KRb2Ag3BiSb [R3m] by DFT-PBEsol => directionally averaged hole effective mass (harmonic mean) 0.695 m₀, Voigt–Reuss–Hill shear modulus 7.69 GPa, E_VRH 20.34 GPa, elastic modulus C11 32.90 GPa, elastic modulus C12 11.90 GPa
Li2SnGeS4 [Cm, monoclinic], -0.5% biaxial strain in the (100) plane by LAK (remark: doubtful) => directionally averaged hole effective mass (harmonic mean) 0.719 m₀
Lu3NbO7 [Pnma, orthorhombic] by r2SCAN+D3(BJ)-ATM => directionally averaged hole effective mass (harmonic mean) 1.873 m₀
Rb3K2LiAs2 [R-3m, rhombohedral] by mBJ (remark: doubtful) => directionally averaged hole effective mass (harmonic mean) 2.192 m₀
C6H8N2O2 [P21/c] by r2SCAN+D3(BJ) => directionally averaged hole effective mass (harmonic mean) 2.805 m₀
Mg2Mn2S3Se [Cm, monoclinic] by DFT-r2SCAN (remark: doubtful) => directionally averaged hole effective mass (harmonic mean) 0.976 m₀
CsOsF6 [R-3m, rhombohedral], -0.5% uniaxial strain along [1-100] by DFT-HSE06 (remark: doubtful) => directionally averaged hole effective mass (harmonic mean) 8.435 m₀
CsGeO6Cl [P312, trigonal], +1.6% uniaxial strain along [11-20] by DFT-r2SCAN (remark: doubtful) => directionally averaged hole effective mass (harmonic mean) 5.607 m₀
TiSn3S7Se [R3m, rhombohedral], +2% uniaxial strain along [0001], other dimensions held by DFT-PBEsol (remark: doubtful) => directionally averaged hole effective mass (harmonic mean) 0.865 m₀
Cs4K2SbP [P-6m2] by DFT-r2SCAN (remark: doubtful) => directionally averaged hole effective mass (harmonic mean) 1.544 m₀
BaSrGeAs2 [P21, monoclinic], +0.75% biaxial strain in the (001) plane by DFT-r2SCAN => directionally averaged hole effective mass (harmonic mean) 0.776 m₀, total energy per atom referenced to zero strain 0.806 meV atom⁻¹, mean in-plane stress σ_∥ (positive = tensile) 0.643 GPa
H6InGaN2F6 [Cm, monoclinic], +1% biaxial strain in the (001) plane by DFT-PBEsol (remark: doubtful) => directionally averaged hole effective mass (harmonic mean) 4.440 m₀
otavite (CdCO3) [R-3c, rhombohedral] by vdW-DF2 => directionally averaged hole effective mass (harmonic mean) 1.899 m₀
InSiTe3, two-dimensional structure, +3% biaxial strain in its plane by DFT-r2SCAN => directionally averaged hole effective mass (harmonic mean) 0.404 m₀, total energy per atom referenced to zero strain 16.97 meV atom⁻¹, mean normal membrane stress (tension positive) 1.957 N/m
InBr3, two-dimensional structure by DFT-HSE06 (remark: doubtful) => directionally averaged hole effective mass (harmonic mean) 0.930 m₀
LaTaO4 [Cmc21], +1.5% uniaxial strain along [100] by DFT-r2SCAN (remark: doubtful) => directionally averaged hole effective mass (harmonic mean) 2.522 m₀
PbMgAsO4F [C2/c] by DFT-r2SCAN => directionally averaged hole effective mass (harmonic mean) 1.853 m₀
Ga2Se3 [P61] by DFT-r2SCAN => directionally averaged hole effective mass (harmonic mean) 0.599 m₀
C7H6BrN3O4S2 [P1, triclinic] by rVV10 (remark: doubtful: the cell isn't fully relaxed) => directionally averaged hole effective mass (harmonic mean) 4.248 m₀, Voigt–Reuss–Hill shear modulus 9.81 GPa, E_VRH 25.40 GPa, Hill-averaged Poisson ratio 0.295
Rb2LiPF6 [Fm-3m] by MGGAC (remark: doubtful) => directionally averaged hole effective mass (harmonic mean) 2.674 m₀
Rb2GeBr3Cl2I [Cm] by DFT-PBEsol => directionally averaged hole effective mass (harmonic mean) 0.727 m₀
LiBi2NbO6 [R3] by DFT-PBEsol (remark: doubtful) => directionally averaged hole effective mass (harmonic mean) 2.023 m₀
BaAg2SiO3Se [Cmm2, orthorhombic], +2% biaxial strain in the (100) plane by DFT-r2SCAN (remark: doubtful) => directionally averaged hole effective mass (harmonic mean) 1.250 m₀
ilmenite-type MgGeO3 [R-3] by r2SCAN+rVV10 => directionally averaged hole effective mass (harmonic mean) 1.922 m₀